First-principles data

Ni(Me-amd) adsorbed on Al/Ni-terminated NiAl(110) precovered with 4.3 CN per nm², 0.94 nm² cell, Me-amd: N,N'-dimethylacetamidinate by rev-vdW-DF2 (remark: the surface itself rearranges; the search may have missed a lower arrangement of the layer) → smallest bond length between Ni of the adsorbate and Al of the surface 2.36 Å, shortest Ni_ads–Ni_surf distance 2.42 Å, smallest bond length between N of the adsorbate and Al of the surface 1.97 Å, d_Ni–N of the adsorbed species 1.86 Å, longest C-N bond length in the adsorbate 1.47 Å, d(C–C) in the adsorbate 1.50 Å